Simulation summary

With r²SCAN with a full core hole, we obtain for an O atom (neighbours Ga at 1.88 Å (which has 4 O), Zn at 1.95 Å (4 O), Ga at 1.98 Å (4 O), Zn at 2.26 Å (5 O)) in glassy InGaZnO4 (defect-free, quenched sample 5, 1 eV broadening, energy scale calibrated to ZnO's measured peak) (remark: such values missed their lab check; a learned potential made the glass) a photon energy at which the O K-edge absorption cross section first reaches 0.25 Mb of 532.98 eV, a center of mass of the O K-edge XAS spectrum between 528 and 548 eV of 538.48 eV and an E_peak of the O K-edge absorption (single peak) of 534.9 eV.